Simulation summary

- trigonal K2Li4UO6 in P-3m1: r²SCAN shifted to the HSE06 gap + SOC photon energy hν at the 1 per micron onset of direct absorption 4.67 eV, calculated energy difference ΔE (absorption onset minus band gap) 1.00 eV, photon energy hν at the 10 per micron onset of direct absorption 5.80 eV, direct-transition absorption coefficient α(589 nm) 0.00 per μm, η_max of an ideal 0.5 μm thick solar cell (direct transitions only) 0.0 %
- trigonal cesium aluminum molybdate (CsAlMo2O8) in P-3m1: DFT (r2SCAN) average electron effective mass 5.10 m₀